Computed values

When the (01-12) facet of InLuF6 (#148) (against: GaAs) is calculated with r2SCAN+rVV10, the ionisation energy by the slab's functional is 8.67 eV and the electron affinity by the slab's functional is 3.13 eV.